Calculated properties

We ran GW (G0W0@HSE06) on Al1 As7 Ga2 In5 P1 (Pm) ((100) in-plane biaxial strain of -4.5%) and found that its theoretical band gap Eg is 0.86 eV.
We ran r²SCAN on Ba1 O3 Zr1 (I4/mcm) (+2.25% shear deformation between [100] and [001]) (remark: doubtful) and found that its direction-averaged hole mass mh (harmonic mean) is 1.397 m_0.
We ran GGA-PBEsol on TiMnFePt (F-43m) (remark: without LO-TO splitting) and found that its highest-frequency Γ mode without LO–TO splitting is 255 cm-1.
We ran SCAN+rVV10 on Hf2 Ni1 Pd1 Si4 (Pm) and found that its DOS within ~0.2 eV of EF is 0.479 states/eV per atom.
When Ga3 In1 Se2 Te2 (Cm) (-3% [010] uniaxial strain) is calculated with M06, the theoretical Eg (direct) is 1.599 eV.
We ran HSE on In4Ga2P3As3 (P3m1) and found that its average volume per atom is 25.2 Å³/atom.
We ran HSE on B2 N4 Sc1 Y1 (Pmm2) and found that its average volume per atom is 10.3 Å³/atom.
When C₃H₆CrN₂O₆ (P2₁/m) is calculated with HSE, the theoretical band gap Eg is 2.85 eV.
When Ag3Cu2NiIn2 (R3m) (at 20 GPa) is calculated with r²SCAN, the DOS within ~0.2 eV of EF is 0.262 states/eV per atom.
When Ba1 Fe1 O6 Sc1 Sr1 (F4̄3m) (constrained to the BaSrScTiO₆ lattice) is calculated with HSE, the Poisson's ratio from the Hill-averaged bulk and shear moduli is 0.264, the polycrystalline longitudinal sound velocity is 6.088 km/s, the shear sound speed (polycrystalline) is 3.446 km/s and the Debye temperature derived from elastic moduli is 483.4 K.
We ran DD-RSH-CAM on C28 F14 S2 (P1̄) and found that its theoretical band gap Eg is 3.51 eV.
We ran r²SCAN+D3(BJ) on S3 Se1 V1 W1 (P3m1) and found that its net spin moment is 0.16 μB per atom.